[PBE0] Pb3Zn2Se2Te3 (R3m): calculated smallest direct gap = 1.819 eV